DFT results

Crystal & System & Method & Remark & Energy of the crystal that it was cut from relative to the bulk monoclinic (P21/c) phase [meV per cation] \\
\hline
free-standing ZrO$_{2}$ slab (parent phase: non-polar orthorhombic Pbcn, orientation: (011), cation layers: 12) & indexed on a 5.0 × 5.6 × 5.2 Å cell, bare & r2SCAN on r2SCAN+rVV10 geometries & not checked against measurements & 125.9 \\
a free-standing (110) film of 6 cation layers cut from tetragonal (P42/nmc) Hf0.5Zr0.5O2 & indexed on a 3.6 × 3.6 × 5.2 Å cell, Hf and Zr in alternate planes, bare & LDA on r2SCAN+rVV10 geometries & not checked against measurements & 84.7 \\
slab model of the orthorhombic Pca21 HfO$_{2}$ (100) surface (free-standing, 2 cation layers) & polar axis c, bare & HSE06 on r2SCAN+rVV10 geometries & not checked against measurements & 72.4 \\